Calculated properties

An O atom (bonded to 2 In and 2 Zn; 2.39 Å from the defect) at an O vacancy holding one H (charge +1; as H on metal; the missing O was bonded to 2 In and 1 Zn; nearest metals In at 2.1 Å, In at 2.1 Å, Zn at 2.3 Å, Ga at 2.9 Å and Zn at 3.1 Å) in amorphous InGaZnO4 was studied in HSE06 on r²SCAN geometries (remark: such values missed their lab check; a learned potential made the glass; the structure isn't a minimum in HSE06), where its NQCC C_Q for ¹⁷O equals 2.58 MHz.